Computed values

bare α-Al2O3(0001) slab, ordered monolayer of the carboxylic acid C19H38O2 (R-COOH → RCOO* + H*, R = octadecyl, H* on a surface anion), 1-molecule cell, 2.56 molecules/nm² by rev-vdW-DF2 -> average number of molecule–surface bonds 2 per molecule, average O–Al bond length (molecule–surface) 1.88 Å